DFT results

* (021) BaAs2O6 surface [C2/c], terminated by 3 O over O, from the bulk band edges: r²SCAN E_vac − E_CBM 3.72 eV